| compound | symmetry | case | theory | result |
|---|---|---|---|---|
| In$_2$SbCl | Pmn2$_1$ | +2% uniaxial strain parallel to [010] | PET-OMat-S (machine-learned potential) | volume 32 Å³ per atom |
| Rb$_2$YAuCl$_6$ | Fm$\bar{3}$m | - | PBE0@PBE | theoretical energy band gap 4.2 eV |
| Fe$_5$Ni | Cmmm | under an applied pressure of 7.5 GPa | PBEsol | a-axis lattice constant 2.818 angstrom; b 11.64 angstrom; c lattice constant 3.894 angstrom; calculated density 8.789 g cm⁻³; average nearest-neighbor distance 2.387 angstrom; avg. NN distance at the Fe site (14 neighbors) 2.559 angstrom |
| CaCuS2 | P4/mmm | - | SevenNet-0 (machine-learned potential) | bulk modulus B 55 GPa |